At the r2SCAN meta-GGA level, a (331)-oriented surface of Mg8Sn (space group #63) shows a WF of 3.77 eV.

According to an optimally tuned hybrid (PBE-based, with a spin-orbit correction), AgCd2InS4 (space group Pmn21) has a computed direct–fundamental bandgap difference (optimally tuned hybrid functional) of 0.00 eV.

At the r2SCAN+rVV10 level, a (110)-oriented surface of Ta3Ge (space group #86) shows a specific surface energy of 2.38 J/m2.

At the r2SCAN meta-GGA level, Hf24PbSi15 (space group Imm2) shows a bulk modulus B0 of 147 GPa.

According to revTPSS, Pd5B (space group P21/c) has a total magnetic moment per atom of 0.00 Bohr magnetons per atom.

At the r2SCAN (on a learned potential's structures, which DFT didn't relax again where its forces were small, with any size correction from that potential's own relaxations) level, Ga2Al2TiO8 (space group C2/m) (ion: H, by: interstitial, directions: 3) shows a hydrogen interstitial migration energy for three-dimensional diffusion of 1.916 eV.

According to r2SCAN meta-GGA, sodium chloride (space group #194) has a volumetric mass density of 1.80 g/cm^3, a decomposition energy (negative if stable) of 59 meV/atom and an energy of cohesion of 3.23 eV per atom. As measured, NaCl (Fm-3m) has a density of 2.16 g/cm³ (300 K) and a cohesive energy of 640 kJ/mol (enthalpy of atomization).

At the r2SCAN+rVV10 level, a (211)-oriented surface of Ru2NbAl (space group #225) shows a WF of 4.13 eV.

According to the study of adsorption in HSE06 (starting from r2SCAN's structures), the (10-17) surface of Hf4N3 (space group R3m) (remark: on one of two sides that nearly tie) has an energy of hydrogen adsorption with the Heyd–Scuseria–Ernzerhof (HSE06) functional of -1.16 eV.

According to r2SCAN meta-GGA, MgHfO3 (space group R3c) has a volumetric mass density of 7.33 g/cm^3, a decomposition energy (negative if stable) of 32 meV/atom and an energy of cohesion of 6.76 eV per atom.

At the r2SCAN meta-GGA level, the (10-12) surface of Ta4AlC3 (space group P63/mmc) shows a specific surface energy of 2.44 J/m2.

At the r2SCAN meta-GGA level, cadmium pyroantimonate (space group #227) shows a bulk modulus B0 of 178 GPa.

At the HSE06+D3 level, AgCdAlTe3 (space group #9) shows a computed VBM–CBM gap of 1.82 eV.

According to r2SCAN meta-GGA, NiAs-type magnesium telluride (temperature: 300, carriers: electrons, doping: 19) has an AMSET electron mobility along the second-best axis at 300 K of 89 cm²/Vs, a fraction of electron scattering due to polar phonons in the pure crystal at 300 K of 100 %, an electron POP scattering rate at 300 K (undoped crystal) of 57.9 per ps, an AMSET-calculated mobility at 300 K for an electron concentration of 10¹⁹ cm⁻³ of 172 cm²/Vs, a σ (AMSET, ne = 10¹⁹ cm⁻³, T = 300 K) of 275 S/cm and a (S²σ)_max along the best-performing axis (n-type, T = 300 K, AMSET) of 19.3 μW/(cm K²).

According to r2SCAN meta-GGA, Zr4Al3Ge (space group #25) has an atomic volume of 19.7 A^3/atom.

According to RPBE, a (013)-oriented surface of Sc3As2 (space group #62) has a non-dissociative NH3 adsorption energy with the RPBE functional of -0.90 eV.